RhNbO4 (P2/c, monoclinic) by HISS → computed band gap 2.90 eV
Rh2InSn (I4/mmm, tetragonal), (100) face, t_film = 6.5 Å by SCAN+rVV10 → density of states within about 0.2 eV of the Fermi level 0.665 states/eV per atom